Simulation summary

Ruddlesden-Popper Ba₂O₄Ru was studied in r²SCAN+DMFT at 600 K with no U on the anions, paramagnetic, where its energy of the lowest plasmon by DMFT, for the best-conducting or the mean polarisation equals 1.38 eV.
O₄Ti₃ (I4/mmm) was studied in r²SCAN+DMFT at 600 K with no U on the anions, paramagnetic, where its energy of the lowest plasmon by DMFT, for the best-conducting or the mean polarisation equals 3.24 eV.
Within r²SCAN+DMFT at 600 K with no U on the anions, paramagnetic, ordered Hf₀.₇₅Ti₀.₂₅N (R-3m) is found to have an energy of the lowest plasmon by DMFT, for the best-conducting or the mean polarisation of 3.38 eV.
orthorhombic CaVO3 (Pnma) was studied in r²SCAN+DMFT at 600 K with no U on the anions, paramagnetic (remark: as a metal, which may be false), where its energy of the lowest plasmon by DMFT, for the best-conducting or the mean polarisation equals 1.47 eV.
Within r²SCAN+DMFT at 600 K with no U on the anions, paramagnetic, spinel LiO₄Ti₂ is found to have an energy of the lowest plasmon by DMFT, for the best-conducting or the mean polarisation of 1.46 eV.